{"compound": "amorphous In-Ga mixed oxide with a molar In-to-Ga ratio of 1:2", "system": "O atom (bonded to 1 In and 2 Ga; 2.81 Å from the defect) at an O vacancy holding one H (charge -1; as H on metal; the missing O was bonded to 3 Ga; nearest metals Ga at 2.0 Å, Ga at 2.0 Å, Ga at 2.6 Å, In at 3.2 Å and Ga at 3.3 Å)", "method": "r²SCAN", "remark": "such values missed their lab check; a learned potential made the glass; metals trap two of the electrons, and in HSE06 such forms are almost never as stable as charge +1", "¹⁷O QCC (C_Q) [MHz]": 5.64, "EFG asymmetry parameter η": 0.61}
{"compound": "the Σ5 (210)[001] symmetric tilt grain boundary in CsCl-type NiAl", "system": "pulled along its normal at 0 K with the lateral lattice held, 88-site bicrystal 5.7 Å across at its narrowest with boundaries 14 Å apart, 450 eV cutoff", "method": "r²SCAN", "σ̄_lat at peak normal stress, tension positive [GPa]": 11.3, "shear stress on the boundary plane at the peak normal stress [GPa]": 0.0}
{"compound": "amorphous Ga-Zn mixed oxide with a molar Ga-to-Zn ratio of 5:1", "system": "O atom (bonded to 2 Ga and 1 Zn; 3.07 Å from the defect) at an O vacancy with one H 2.1 Å away (charge -1; as H on metal; the missing O was bonded to 3 Ga; the metals nearest to the vacant site are Ga at 1.5 Å, Ga at 1.7 Å, Ga at 2.5 Å, Ga at 3.5 Å and Zn at 3.5 Å)", "method": "LAK on r2SCAN geometries", "remark": "such values missed their lab check; a learned potential made the glass; metals trap two of the electrons", "¹⁷O QCC (C_Q) [MHz]": 4.70}
{"compound": "ZrSi2", "space_group": "Cmcm", "system": "Au diffusing by the vacancy mechanism, on Si's site, paired with a Si vacancy, axes c < a < b", "method": "PBEsol on r2SCAN geometries", "remark": "not checked against measurements", "solute–vacancy binding enthalpy at 0 K (positive when the pair is bound) [eV]": -0.21}